According to r²SCAN, substitutional germanium on the boron site (Ge_B) in c-BAs (net spin 0 μB at charge +1 and 1 μB at charge 0) (remark: one charge would lose its carrier to a band; such energies were too low in their lab check) has a vertical optical emission energy, defect to valence band, charge 0 before capture of 1.37 eV.

At the ωB97M-V/SMD//B3LYP-D4 level, the aqueous cleavage of the Si-O bond of Si(OH)3-OC(O)CH3 (a cluster model of deposited SiO2) by water (helped by H3PO4) (3 further explicit waters, etchant at 1 mol/L, associative path) (remark: this method missed its lab check; in ωB97M-V/SMD it lies below a neighboring minimum, so is no barrier from that side) shows a Gibbs free energy of the second transition state (H transfer) relative to the separated reactants at 25 °C of 38.5 kJ/mol.

At the ωB97X-D3(BJ) level, the gas-phase oxidative addition MoHCp(CO)2 + SiH2Cl2 → MoH(SiH2Cl)CpCl(CO)2 shows a d(Si–Cl) of the broken bond in the product of 2.66 angstrom, a Mayer bond order of the broken Si-Cl bond in the product of 0.25, a length of the new molybdenum–silicon bond in the reaction product of 2.50 angstrom, a MBO(Mo–Si) for the new bond in the product of 0.69, a length of the new molybdenum–chlorine bond in the reaction product of 2.47 angstrom and a MBO(Mo–Cl) for the new bond in the product of 0.80.

At the BEEF-vdW on rev-vdW-DF2 geometries level, an ordered monolayer of the thiol C2H6S (R-SH → RS* + H*, R = ethyl, H* on a surface anion) on clean wz-ZnO(10-10) surface (remark: not checked against measurements; a small difference, which magnifies errors) shows a reaction energy per additional molecule as coverage goes from 2.98 to 3.98 nm⁻² (negative if favourable) of -1.3 eV and a reaction energy per additional molecule as coverage goes from 3.98 to 4.47 nm⁻² (negative if favourable) of -0.9 eV.

At the ωB97M-V//r2SCAN+rVV10 level, the reaction In(dmae)2* + F* + Hdmae(g) → In(dmae)3* + HF(g) (dmae = 2-dimethylaminoethoxide) at a top In atom (originally bonded to 3 O and 3 F) on fluorinated (111) surface of cubic bixbyite In2O3, 3.4 F atoms/nm² (1.78 nm² cell) (remark: not checked against measurements; a state may be metastable; crowded by its periodic images) shows a reaction energy of the ligand uptake step of -0.02 eV.

At the r2SCAN+rVV10 level, Cl-adsorbed Si(111) (θ = 5.2 Cl/nm², clean starting surface: 2×2 with adatoms and rest atoms) (1.53 nm² cell) (remark: a rebuilt layer, which a real surface needn't reach) shows a number of severed backbonds in the slab cell of 7.

At the HSE06 on r2SCAN geometries level, an In atom (bonded to 5 O and 1 H; to 5 O without the defect; 2.42 Å from the defect) at an O vacancy with one H 2.4 Å away (charge -1; as H on metal; the missing O was bonded to 1 In and 2 Zn; the metals nearest to the vacant site are Zn at 1.5 Å, Zn at 1.6 Å, In at 2.4 Å, Zn at 2.8 Å and Zn at 2.9 Å) in amorphous In-Ga-Zn oxide (In:Ga:Zn = 5:1:6) (remark: such values missed their lab check, which had only other elements; a learned potential made the glass; it may ionize in a larger cell; metals trap two of the electrons, and in HSE06 such forms are almost never as stable as charge +1) shows a quadrupole coupling constant C_Q of ¹¹⁵In of -170 MHz.

At the DD-PBE0 on HSE06 geometries level, the carbon–nitrogen complex (C_Si–N_C) in 4H-SiC (4H polytype, charge 0, spin 1/2, on the hexagonal site of C and the quasi-cubic site of Si, about Cs symmetry, nucleus: N with 3 Si at 1.77 Å, part of the defect, 2.76 Å from the atom with the most spin) shows a ¹⁴N Fermi contact hyperfine constant of 8.87 MHz, a nitrogen-14 anisotropic hyperfine parameter (A∥ − a)/2 of 1.06 MHz, a ¹⁴N NQCC of -2.41 MHz and a Voronoi spin population of the atom of 0.022 electrons.